Ce2LiCuO2S2 (P21/m, No. 11) was studied in GGA-PBEsol, where its mean distance from the Li site to its 6 nearest neighbours equals 2.504 Å.
Rb2Li2HfTe4 (C2/m, No. 12) was studied in r²SCAN, where its mean distance from the Li site to its 6 nearest neighbours equals 2.849 Å.
Within r²SCAN, Li5HF4 (C2/m, No. 12) is found to have a mean distance from the Li site to its 6 nearest neighbours of 1.992 Å.
Li2Sn3GeTe6 (C2/m, No. 12) was studied in r²SCAN, where its mean distance from the Li site to its 6 nearest neighbours equals 2.994 Å.